First-principles data

According to r²SCAN, CsSrCO3F (P-6m2) (-1% biaxial strain in the (11-20) plane) has a mean electron mass of 0.53 electron masses. At the r²SCAN level, Cs2CoSeSF (Cm) (ε = +2% along [11-20], all other strain components zero) (remark: doubtful) shows a mean electron mass of 0.94 electron masses. At the HISS level, C16H24B2P2 (P-1) shows a mean electron mass of 1.98 electron masses. At the GGA-PBEsol level, TlCdCrI6 (P312) shows a mean electron mass of 0.73 electron masses. According to GGA-PBEsol, Ba3SrGe2O8 (Amm2) has a mean electron mass of 0.42 electron masses. At the GGA-PBEsol level, Sr3CaO12 (C2) (+1.8% shear strain between [010] and [001]) shows a mean electron mass of 1.39 electron masses. According to r²SCAN, BaSr5O6 (C2/m) (remark: doubtful) has a mean electron mass of 0.51 electron masses. According to HSE06+D3(BJ), C2Cl3N (P21/c) (at 1.5 GPa) has a mean electron mass of 1.18 electron masses. At the HLE17 level, MgBeZn2Te4 (P3m1) shows a mean electron mass of 0.19 electron masses. According to r²SCAN, InAlSe2 (I-42d) (at 1 GPa) has a mean electron mass of 0.33 electron masses. According to HSE, Ba2Sc2O5 (P4/mmm) has a mean electron mass of 0.72 electron masses. According to r²SCAN, Bi2GeO5 (Cmc21) (-1% (100) biaxial strain) has a mean electron mass of 0.51 electron masses. At the GGA-PBEsol level, tetragonal KNbO3 (+1% (110) biaxial strain) (remark: doubtful) shows a mean electron mass of 0.40 electron masses. According to r²SCAN+rVV10, Pb3Be2S5 (R3m) has a mean electron mass of 0.38 electron masses. At the SOGGA11 level, GaBr2 (C2/m) (at 1.5 GPa) shows a mean electron mass of 0.47 electron masses. At the PBEsol+D3 level, Cs4AuH3 (Fmmm) (Fmm2 order) shows a mean electron mass of 0.36 electron masses.